{"compound": "CdCsAs", "system": "(100) film, ~9 Å thick, indexed on the ordered crystal's axes, outermost As replaced by Bi", "method": "DFT (PBEsol)", "ionization energy [eV]": 2.76}
{"compound": "K2AuAgO4", "space_group": "Amm2", "system": "(010) surface, 4.3 Å film", "method": "r2SCAN+D3(BJ)-ATM", "ionization energy [eV]": 3.79}
{"compound": "TiCdNa2O4", "space_group": "I-4", "system": "(100)-oriented surface, 10.2 Å slab", "method": "HSE06 hybrid DFT", "ionization energy [eV]": 6.91}
{"compound": "SiSbSe3", "system": "sheet", "method": "DFT-LDA", "ionization energy [eV]": 5.45}
{"compound": "Al2NP", "space_group": "R3m", "system": "(11-20)-oriented surface, 6.9 Å slab", "method": "r2SCAN meta-GGA", "ionization energy [eV]": 5.45}
{"compound": "HfRb2Cl6", "space_group": "R-3", "system": "(0001)-oriented surface, 11.6 Å slab", "method": "DFT (PBEsol)", "ionization energy [eV]": 6.91}
{"compound": "GeSi5", "space_group": "Pmn21", "system": "(010)-oriented surface, film thickness: 11.6 Å, termination: H", "method": "DFT (PBEsol)", "ionization energy [eV]": 4.65}
{"compound": "Zn3MgO4", "space_group": "P21/m", "system": "(010)-oriented surface, 7.5 Å slab", "method": "r2SCAN+D3(BJ)", "ionization energy [eV]": 4.94}
{"compound": "BaPbCl4", "space_group": "P4/mmm", "system": "(101) surface, 16.3 Å film", "method": "HSE06 hybrid DFT", "ionization energy [eV]": 7.71}
{"compound": "ZrCu2S3", "system": "sheet", "method": "DFT-LDA", "ionization energy [eV]": 5.55}
{"compound": "Mg3BN3", "space_group": "P63/m", "system": "(0001)-oriented surface, 11.2 Å slab", "method": "sX-LDA", "ionization energy [eV]": 5.53}
{"compound": "BiSnCuTe3", "space_group": "P21/m", "system": "(010)-oriented surface, 8.5 Å slab", "method": "r2SCAN+SOC", "ionization energy [eV]": 4.89}
{"compound": "Li2O", "space_group": "P42/mnm", "system": "(001)-oriented surface, 18.4 Å slab", "method": "optB88-vdW", "ionization energy [eV]": 5.32}
{"compound": "ZrCaO3", "space_group": "R3c", "system": "(11-20)-oriented surface, 5.6 Å slab", "method": "HSEsol", "ionization energy [eV]": 6.66}
{"compound": "AlZnPS", "space_group": "R3m", "system": "(11-20)-oriented surface, 5.7 Å slab", "method": "HISS", "ionization energy [eV]": 6.41}
{"compound": "Na5HCl4", "space_group": "R-3m", "system": "(11-20)-oriented surface, 3.9 Å slab", "method": "r2SCAN meta-GGA", "ionization energy [eV]": 5.25}
{"compound": "Ga2Si2O7", "space_group": "C2/m", "system": "(110) surface, 14.5 Å film", "method": "HSE06 hybrid DFT", "ionization energy [eV]": 9.08}
{"compound": "wolframite-type TaScO4", "space_group": "P2/c", "system": "(110)-oriented surface, 3.7 Å slab", "method": "r2SCAN meta-GGA", "ionization energy [eV]": 7.19}
{"compound": "ZnSrO2", "space_group": "Pna21", "system": "(100)-oriented surface, 9.4 Å slab", "method": "DFT (PBEsol)", "ionization energy [eV]": 3.62}
{"compound": "CdGaSbTe", "space_group": "R3m", "system": "(11-20) surface, 6.6 Å film", "method": "TASK", "ionization energy [eV]": 5.10}
{"compound": "In4NP3", "system": "(11-20) film, roughly 10 Å in thickness, outermost P sites occupied by Sb", "method": "DFT-LDA", "ionization energy [eV]": 4.98}
{"compound": "SnTiS4", "space_group": "P21/c", "system": "(001)-oriented surface, 9.1 Å slab", "method": "HSE06 hybrid DFT", "ionization energy [eV]": 5.81}
{"compound": "SnZnTe2", "space_group": "P63mc", "system": "sheet, 1 layer", "method": "optB86b-vdW", "remark": "doubtful", "ionization energy [eV]": 5.75}
{"compound": "BeNaP", "space_group": "P4/nmm", "system": "(100)-oriented surface, 11.2 Å slab", "method": "HSE06 hybrid DFT", "ionization energy [eV]": 4.01}